compound, space group, case, method, remark, result
nickel disilicide (NiSi₂), "Fm3̄m, no. 225", "substitutional Mn on the Ni site, 1/8 substitution", PBEsol, -, unit cell dimension a 5.373 angstrom; mean distance between the dopant and its 8 nearest neighbours 2.286 angstrom; relative change in volume per atom -0.958 %
MgAu2Al, P63/mmc, "Sn substituting for Al, 1 in 8", PBE, -, unit cell dimension a 4.452 angstrom; c lattice constant 8.702 angstrom; mean distance between the dopant and its 6 nearest neighbours 2.806 angstrom; relative change in volume per atom 1.664 %
Pb2SSe, P4/mmm, "(110) surface, 6.0 Å film", r²SCAN, -, ionisation energy 4.6 eV
Ga2Te3, R-3m, "(11-20) surface, 6.1 Å film", RPBE, -, density of states within about 0.2 eV of the Fermi energy 0.426 states/eV per atom
TaNbC, "P3m1, no. 156", "(112̄0) face, d_slab = 7.8 Å", PBE, -, mean distance to the closest neighbouring atom 2.125 angstrom; vertical distance between the film's topmost and bottommost nuclei 6.124 angstrom; closest atom–atom distance 2.090 angstrom
ZrTiSe₄, "P2/m, no. 10", "neutral Se self-interstitial, 24 atoms/cell", PBE+D3(BJ), -, density of states within about 0.4 eV of the Fermi energy 0.380 states/eV per atom
In₅P₃Sb₂, "I4̄m2, no. 119", -, PBE+D3, doubtful: it includes the strain energy of another functional's geometry, formation energy -0.2 eV/atom
BiSb5Te9, Cm, "sheet, 2 layers", PBE+D4, -, calculated Eg 0.5 eV
Mg2AgZn, Fm-3m, "(110) surface, 11.7 Å film", PBE, doubtful, density of states within about 0.2 eV of the Fermi energy 0.323 states/eV per atom
β-disodium disulfide, -, "(112̄0) face, d_slab = 6.7 Å", HSE06, -, calculated Eg 2.4 eV
ScVMnCo, "P4mm, no. 99", -, PBEsol, -, lowest q = 0 optical phonon frequency ν_opt (minus sign if imaginary) 114.3 cm-1
W₂Mo, "I4/mmm, no. 139", "(001) face, d_slab = 18.9 Å", PBEsol, -, specific surface energy 4.4 J/m²
TaW₃GeSi₇, "Cm, no. 8", "neutral W vacancy defect (site 2 of 3), 36 atoms/cell", r²SCAN+SOC, -, density of states within about 0.4 eV of the Fermi energy 0.216 states/eV per atom
Mg₂Zn₃S₅, "R3m, no. 160", "substitutional In on the Mg site (site 2 of 2), 1/8 substitution", r²SCAN+D4, "doubtful: the moment doesn't fit the electron count, so bands are partly filled on this k-mesh", total magnetization of the cell 0.778 μ_B; largest local magnetic moment (spin contribution) 0.146 μ_B
SnSi₆C₇, "R3m, no. 160", -, PET-OMAD-S (machine-learned potential), -, elastic stiffness coefficient c44 125.5 GPa
zinc-blende gallium mononitride, "F4̄3m, no. 216", "neutral Ga vacancy defect, supercell of 32 atoms, under nitrogen-rich conditions", PBE, -, ΔEf 6.0 eV
PdPtSi₂, "P2₁/m, no. 11", -, PBEsol, -, unit cell dimension a 5.543 angstrom; unit-cell parameter b 3.555 angstrom; c lattice constant 5.978 angstrom; interaxial angle β in the conventional cell 90.12 deg
Sn₂Ge₂SeS₇, -, free-standing 2D crystal, PBE+D3(BJ), doubtful, ionisation energy 6.4 eV
Zr₂PtSe₂S₄, -, free-standing 2D crystal, r²SCAN, -, hole conductivity effective mass (directional harmonic mean) 0.453 mₑ; alloy formation energy referenced to the corresponding Zr₃Se₂S₄ and Pt₃Se₂S₄ sheets 82.32 meV per atom
TiMoSi2, Pmn21, -, r²SCAN, -, density of states within about 0.4 eV of the Fermi energy 0.537 states/eV per atom
trigermanium tetranitride (Ge₃N₄), "I4̄3d, no. 220", "neutral N vacancy defect, 28 atoms/cell", HSE03, doubtful, total magnetization of the cell 0.250 μ_B; largest local magnetic moment (spin contribution) 0.030 μ_B
Ge₃Si, "P3m1, no. 156", -, HSE06, -, calculated Eg 0.7 eV
gallium monosulfide (GaS), "R3̄m, no. 166", "free-standing 2D crystal, thickness of 3 layers", rVV10, -, conduction band minimum below the vacuum level 4.5 eV
ZrMoN₂, "P6̄m2, no. 187", -, PET-MAD-S 1.6 (machine-learned potential), -, elastic stiffness coefficient c44 143.2 GPa
MoFeCuMg, "P4mm, no. 99", -, PBEsol, -, unit cell dimension a 2.641 angstrom; c lattice constant 7.959 angstrom; mass density 7.167 g/cm^3; mean distance to the closest neighbouring atom 2.572 angstrom; closest atom–atom distance 2.504 angstrom
PdNiSi₂, "Pmn2₁, no. 31", "(100) face, d_slab = 11.9 Å", PBE, -, WF 4.7 eV
CdInAlO₄, "Cm, no. 8", "neutral Al-on-In antisite defect, 28-atom supercell, -1.6% in-plane biaxial strain, (112̄0)-oriented in the ordered crystal's frame", HSE06, -, calculated width of the largest electronic gap close to EF 2.519 eV; calculated energy gap between occupied and unoccupied states 2.519 eV
SnPbSe₂, "P4/mmm, no. 123", -, r²SCAN, -, highest Γ-point phonon frequency of the simulation cell 92.11 cm-1
TiNbSi4, F222, "(110) surface, 4.2 Å film", LDA, -, calculated Eg 0.0 eV
In₆Al₂SbAs₇, "Amm2, no. 38", -, PBE, -, formation energy -0.3 eV/atom
V2ZnAl, P4/mmm, -, PW91, doubtful, average vF 2.778 10⁵ m/s
TiO2(B), C2/m, "(100) surface, 5.8 Å film", LDA, -, mean distance to the closest neighbouring atom 1.821 angstrom; vertical distance between the film's topmost and bottommost nuclei 4.044 angstrom; closest atom–atom distance 1.768 angstrom